Calculations on a surface Co atom (bonded to 9 Co, and to Cl of the adsorbate; level with the adsorbate-free surface's top heavy atom; one of 8 alike) beside reacted WCl6 (split into Cl4W (on Co) and 2 × Cl (on Co)) on bare Co(0001) (coverage 1.19 per nm²) with PBEsol ΔSCF on r2SCAN+rVV10 geometries (remark: its lab check passed, but had no case like this; its calibration, in a metal, may not carry over; other products may be lower; about the mean of a spin-split line) yield an E<sub>B</sub>(Co 2p3/2) (E<sub>F</sub> = 0, calibrated to one experimental line) of 778.10 eV.
Calculations on a surface Co atom (bonded to 7 Si, and to Ti of the adsorbate; 0.5 Å below the adsorbate-free surface's top heavy atom) beside intact adsorbed TiBr4 on clean CoSi<sub>2</sub>(111) surface with Si–Co–Si trilayer termination (surface coverage 0.91 nm⁻²) with RPBE ΔSCF on r2SCAN+rVV10 geometries (remark: its lab check passed, but had no case like this; partly dissociated, with a bond stretched by over 18%; its calibration, in a metal, may not carry over; at best metastable, as a reacted form is lower) yield an E<sub>B</sub>(Co 2p3/2) (E<sub>F</sub> = 0, calibrated to one experimental line) of 778.87 eV.